{"formula": "reaction SiH2Cl2* → SiHCl2* + H* on Si-terminated CoSi2(111) precovered with 6.3 CH2CHCH2 per nm²", "case": "A = 1.12 nm²", "xc": "harmonic transition-state theory on rev-vdW-DF2", "remark": "this method missed its lab check on clean surfaces' barriers; the surface itself rearranges; the search may have missed a lower arrangement of the layer; the barrier may be too low, as DFT didn't follow the whole path; a lower path may have been missed", "log10 of the forward rate constant in s⁻¹ (200 °C)": -9.3, "log10 of the forward rate constant in s⁻¹ (300 °C)": -5.7, "log10 of the forward rate constant in s⁻¹ (400 °C)": -3.1, "log10 of the reaction probability per collision from the gas (300 °C, if the layer doesn't block it)": -18.1}
{"formula": "a free-standing (001) film of 6 cation layers cut from polar orthorhombic (Pca21) ZrO2", "case": "polar axis c, with 1 × (O²⁻ added on the positive face and O²⁻ taken off on the negative face) per 27 Å² cell, faces named by its polarization as cut", "xc": "r2SCAN on r2SCAN+rVV10 geometries", "remark": "not checked against measurements; the film left that phase as it relaxed, and what it became depends on the search; rough, as the bare film leaves this phase", "energy change from the bare film (per pair of charges put on the faces, negative if favorable) [eV]": 0.095}
{"formula": "Mo3Al8 intermetallic", "sg": "C2/m", "xc": "RPBE//rev-vdW-DF2", "remark": "not checked against measurements", "harmonic free energy of formation at 200 °C [eV/atom]": -0.287, "harmonic free energy of formation at 300 °C [eV/atom]": -0.281, "harmonic free energy of formation at 400 °C [eV/atom]": -0.275}
{"formula": "bare TiN(100)", "case": "bis(tert-butylimido)bis(dimethylamido)molybdenum adsorbed on a full inhibitor layer of butylphosphonic acid (bound by BuPO3H2 → PC4H10O3* + ½ H2; 5.6 per nm²), 1.78 nm² cell", "xc": "optB88-vdW//r2SCAN+rVV10", "remark": "not checked against measurements; its electronic state is in doubt", "molecular adsorption energy (negative if bound) [eV]": -0.82}
{"formula": "Al", "sg": "Fm-3m", "case": "Ru-H pair (Ru on Al's site and interstitial H), 108-site supercell", "xc": "PBEsol on rescaled r2SCAN geometries", "remark": "not checked against measurements; takes r2SCAN's k-mesh correction, which is too large for this functional; only an order of magnitude, with no vibrational entropy", "log10 of the equilibrium pairing constant (the pairs' concentration over the product of the lone atoms', all per host atom, in dilute solution at 100 °C)": 1.9, "log10 of the equilibrium pairing constant (the pairs' concentration over the product of the lone atoms', all per host atom, in dilute solution at 400 °C)": 1.6}
{"formula": "fluorinated silica glass (SiOF) at 7 at.% F (simulated as Si36F8O68)", "case": "reaction Si-F + H2 → Si-H + HF of one molecule with one Si-F bond, one typical 1.58 Å bond, first coordination shell of the target Si: 1 × F at 1.58 Å and 3 × O at 1.61, 1.61, 1.61 Å, leaving F 1-fold coordinated by Si", "xc": "transition-state theory on r2SCAN+rVV10", "remark": "not checked against measurements; the glass is a bond-switching model; may be several orders of magnitude too high; no tunnelling or back reaction", "log10 of the rate constant in s⁻¹ (once the molecule is beside the bond, 25 °C)": -35.7, "log10 of the rate per bond in s⁻¹ (in equilibrium with the gas at 1 bar, 25 °C)": -37.7}
{"formula": "adsorbed oxygen atom on a freestanding β-Sb monolayer", "xc": "rev-vdW-DF2", "most stable charge with Fermi level in mid gap [e]": 0.00}
{"formula": "MoBr4 adsorbed on the Si-terminated (10-11) surface of hexagonal MoSi2", "xc": "optB88-vdW//rev-vdW-DF2", "remark": "the same calculation in rev-vdW-DF2 missed its lab check; the surface itself rearranges", "adsorption energy (negative if bound) [eV]": -3.12, "formation energy (against Mo(s), HBr(g) and H2(g)) [eV]": -4.28}